| formula | system | method | remark | result |
|---|---|---|---|---|
| a-SiO2 with an OH site density of 4.1 sites/nm² | MoCl5 adsorbed on a full inhibitor layer of butylphosphonic acid (bound by BuPO3H2 + OH* → PC4H10O3* + H2O; 3.4 per nm²), 1.45 nm² supercell, gas pressure 10 Pa | transition-state theory on HSE06-D3(BJ)//r2SCAN+rVV10 | not checked against measurements; one patch of a glass that a learned potential made; the slab has a lower form; with estimated vibrations | base-10 logarithm of the equilibrium fractional coverage of the intact adsorbate at 400 °C, without reactions -7.6 |
| pristine Ru(0001) | tricarbonyl(trimethylenemethane)ruthenium adsorbed on a full inhibitor layer of trimethoxy(propyl)silane (bound by Si(nPr)(OMe)3 → SiC6H15O3* + ½ H2; 1.9 per nm²), less one molecule per cell,, 1.57 nm² supercell, gas pressure 10 Pa | transition-state theory on r2SCAN+rVV10 | not checked against measurements; with estimated vibrations | base-10 logarithm of the equilibrium fractional coverage of the intact adsorbate at 250 °C, without reactions -3.3 |
| bare Mo(110) | bis(acetylacetonato)dioxomolybdenum adsorbed on a full inhibitor layer of (dimethylamino)trimethylsilane (bound by SiMe3(NMe2) → SiC5H14N* + ½ H2; 2.0 per nm²), less one molecule per cell,, 1.54 nm² cell, gas at 10 Pa | transition-state theory on rev-vdW-DF2//r2SCAN+rVV10 | not checked against measurements; its electronic state is in doubt; with estimated vibrations | base-10 logarithm of the equilibrium fractional coverage of the intact adsorbate at 250 °C, without reactions 0.0 |
| bare TiN(100) | bis(ethylcyclopentadienyl)ruthenium adsorbed on a full inhibitor layer of hexafluoroacetylacetone (enol) (bound by Hhfac → C5HO2F6* + ½ H2; 2.8 per nm²), 1.78 nm² cell, gas at 10 Pa | transition-state theory on optB88-vdW//r2SCAN+rVV10 | not checked against measurements; its electronic state is in doubt; with estimated vibrations | base-10 logarithm of the equilibrium fractional coverage of the intact adsorbate at 250 °C, without reactions -7.0 |
| a-Ta2O5 with an OH site density of 4.7 sites/nm² | bis(ethylcyclopentadienyl)ruthenium adsorbed on a full inhibitor layer of trimethoxy(propyl)silane (bound by Si(nPr)(OMe)3 + H* → SiC5H13O2* + CH4O; 1.6 per nm²), less one molecule per cell,, 1.27 nm² supercell, gas pressure 10 Pa | transition-state theory on r2SCAN+rVV10 | not checked against measurements; one patch of a glass that a learned potential made; the slab has a lower form; with estimated vibrations | base-10 logarithm of the equilibrium fractional coverage of the intact adsorbate at 250 °C, without reactions -4.0 |
| a-Al2O3 with an OH site density of 7.2 sites/nm² | Mo(CO)6 adsorbed on a full inhibitor layer of acetylacetone (enol) (bound by Hacac + OH* → C5H7O2* + H2O; 3.6 per nm²), less one molecule per cell,, 1.11 nm² supercell, gas pressure 10 Pa | transition-state theory on HSE06-D3(BJ)//r2SCAN+rVV10 | not checked against measurements; one patch of a glass that a learned potential made; the slab has a lower form; with estimated vibrations | base-10 logarithm of the equilibrium fractional coverage of the intact adsorbate at 250 °C, without reactions -8.2 |
| bare W(110) | MoF6 adsorbed on a full inhibitor layer of pyridine (bound by pyridine → C5H4N* + ½ H2; 4.7 per nm²), less one molecule per cell,, 1.48 nm² cell, gas at 10 Pa | transition-state theory on rev-vdW-DF2//r2SCAN+rVV10 | not checked against measurements; it binds more strongly between the inhibitors; the adsorbed precursor is ionized, so this holds only at about one per cell; with estimated vibrations | base-10 logarithm of the equilibrium fractional coverage of the intact adsorbate at 400 °C, without reactions 0.0 |
| a-HfO2 with an OH site density of 6.7 sites/nm² | HfCl4 adsorbed on a full inhibitor layer of trimethoxy(propyl)silane (bound by Si(nPr)(OMe)3 + H* → SiC5H13O2* + CH4O; 2.5 per nm²), 1.19 nm² supercell, gas pressure 10 Pa | transition-state theory on r2SCAN+rVV10 | not checked against measurements; it binds more strongly between the inhibitors; one patch of a glass that a learned potential made; rates may be too high at low temperature; with estimated vibrations | base-10 logarithm of the equilibrium fractional coverage of the intact adsorbate at 250 °C, without reactions -3.7 |
| amorphous Si3N4, surface groups: 4.3 NH2/nm² + 4.3 NH/nm² | MoO2Cl2 adsorbed on a full inhibitor layer of CF3COOH (bound by CF3COOH + NH2* → C2O2F3* + NH3; 3.4 per nm²), 1.16 nm² supercell, gas pressure 10 Pa | transition-state theory on ωB97M-V//r2SCAN+rVV10 | not checked against measurements; one patch of a glass that a learned potential made; the slab has a lower form; with estimated vibrations | base-10 logarithm of the equilibrium fractional coverage of the intact adsorbate at 400 °C, without reactions -7.5 |
| pristine Cu(111) | tetrakis(dimethylamido)hafnium adsorbed on a full inhibitor layer of hexanethiol (bound by HexSH → C6H13S* + ½ H2; 6.1 per nm²), less one molecule per cell,, 1.48 nm² supercell, gas pressure 10 Pa | transition-state theory on rev-vdW-DF2//r2SCAN+rVV10 | not checked against measurements; with estimated vibrations | base-10 logarithm of the equilibrium fractional coverage of the intact adsorbate at 250 °C, without reactions -11.1 |
| hydroxylated monoclinic ZrO2(-111) with 4.5 bridging OH nm⁻² | HfCl4 adsorbed on a full inhibitor layer of acetylacetone (enol) (bound by Hacac + OH* → C5H7O2* + H2O; 3.0 per nm²), 1.33 nm² supercell, gas pressure 10 Pa | transition-state theory on ωB97M-V//r2SCAN+rVV10 | not checked against measurements; the adsorbed precursor has a lower state, perhaps behind a barrier; with estimated vibrations | base-10 logarithm of the equilibrium fractional coverage of the intact adsorbate at 250 °C, without reactions -9.4 |
| amorphous TiO2 with 4.1 OH per nm² | HfCl4 adsorbed on a full inhibitor layer of acetic acid (bound by AcOH + OH* → C2H3O2* + H2O; 4.1 per nm²), less one molecule per cell,, 1.46 nm² cell, gas at 10 Pa | transition-state theory on r2SCAN+rVV10 | not checked against measurements; one patch of a glass that a learned potential made; with estimated vibrations | base-10 logarithm of the equilibrium fractional coverage of the intact adsorbate at 250 °C, without reactions -1.7 |
| bare (100)-oriented Ge surface reconstructed into a p(2×2) pattern of tilted dimers | SiHCl3 adsorbed, 1.28 nm² supercell, gas pressure 10 Pa | transition-state theory on rev-vdW-DF2//r2SCAN+rVV10 | this method missed its lab check on desorption | base-10 logarithm of the equilibrium fractional coverage of the intact adsorbate at 250 °C, without reactions -8.8 |